Calculated properties

optB86b-vdW run on IrTeBr (space group C2/m) finished: average volume per atom = 25.1 Å³ per atom
DFT-r2SCAN run on Be₂RbF₅ (space group C2) finished: E_f = -3.44 eV/atom
DFT-PBE run on cryolite-type Na3GdCl6 (space group P21/c) finished: theoretical density = 2.73 g/cc, energy relative to competing phases = 8 meV atom⁻¹, atomisation energy per atom = 3.59 eV/atom
DFT-r2SCAN run on ThPdPb (space group F-43m) finished: magnetic moment = 0.00 Bohr magnetons per atom
DFT-PBE run on HfCu₂Li₂Se₄ (space group P4̄2m) finished: magnetic moment = 0.00 Bohr magnetons per atom
rev-vdW-DF2 run on MgBi₂Te₄ (space group R3̄m) finished: calculated smallest direct gap = 0.54 eV
r2SCAN+rVV10 run on GaNaSe₂S₂ (space group P1) finished: E_f = -0.56 eV/atom
DFT-r2SCAN run on MnP-type platinum monogermanide finished: theoretical density = 13.54 g/cc, energy relative to competing phases = -32 meV atom⁻¹, atomisation energy per atom = 5.25 eV/atom, total density of states (TDOS) at EF = 0.24 per eV per atom